Computed values

We ran r²SCAN on P replacing Si in low quartz (SiO2) (charge state +1) (remark: such values missed their lab check) and found that its initial-state O 1s binding-energy shift from the perfect crystal (mean over 4 atoms 1.5 Å from the defect's centre) is 2.43 eV, its initial-state O 1s binding-energy shift from the perfect crystal (mean over 4 atoms 3.5 Å from the defect's centre) is 0.97 eV, its initial-state O 1s binding-energy shift from the perfect crystal (mean over 2 atoms 3.6 Å from the defect's centre) is 0.70 eV and its initial-state O 1s binding-energy shift from the perfect crystal (one atom 3.8 Å from the defect's centre) is 0.93 eV.

When a Ga atom (neighbours O at 1.83, 1.88, 1.94 and 2.08 Å; nearest metal Ga at 2.72 Å; 1.84 Å from the defect) at an O vacancy (charge +1; the missing O was bonded to 2 Ga and 1 Zn; nearest metals Ga at 1.6 Å, Ga at 1.8 Å, Zn at 2.5 Å, Ga at 3.0 Å and Zn at 3.3 Å) in a-GaZnO (Ga:Zn = 1:1) is calculated with r²SCAN (remark: not checked against measurements; a learned potential made the glass; this method's Ga and In couplings were 30 to 70% too small in two measured radicals; the isotropic part lacks core polarization; this form is never the stable one in HSE06), the isotropic ⁶⁹Ga hyperfine coupling is 390 MHz, the principal ⁶⁹Ga hyperfine value (smallest in size) is 352 MHz, the principal ⁶⁹Ga hyperfine value (middle in size) is 357 MHz and the principal ⁶⁹Ga hyperfine value (largest in size) is 461 MHz.

We ran HSE06 on r2SCAN+rVV10 geometries on In-doped layered hexagonal GaN (33.3% of cation sites, layers held flat) (+3% biaxial strain relative to the wurtzite phase's (0001) plane, one Ga32In16N48 SQS cell) (remark: this method missed its lab check) and found that its computed band gap (counting any defect levels) is 2.05 eV.

We ran DFT-LDA on wurtzite Al0.83Sc0.17N with Gd on 4.17% of the cation sites (stress-free, one quasi-random Al38Sc8Gd2N48 cell, uniform polarization reversal through the layered hexagonal structure) (remark: not checked against measurements) and found that its switching barrier is 128.1 meV per formula unit and its energy of the reversed state relative to the start, with the dopants left in place is 0.8 meV per formula unit.